When vanadium (V, which isn't a vacancy) on Ga's site in β-Ga2O3 in C2/m (charge 0, spin 1, on the Ga site with 6 O at a mean 2.00 Å, about Cs symmetry, nucleus: Ga with 4 O at 1.83 to 1.86 Å, 3.43 Å from the atom with the most spin, mean of 2 alike) is calculated with r2SCAN on HSE06 geometries, the e²qQ/h for ⁶⁹Ga is 14.7 MHz and the spin density integrated over the atom's Voronoi cell is 0.001 electrons.

When In_Ga–Ca_Ga in alpha-gallium nitride (charge 0, spin 1/2, about C1 symmetry, nucleus: Ga with 4 N at 1.92 to 1.98 Å, 1.98 Å from the atom with the most spin) is calculated with r2SCAN on HSE06 geometries, the e²qQ/h for ⁶⁹Ga is 22.0 MHz and the spin density integrated over the atom's Voronoi cell is -0.006 electrons.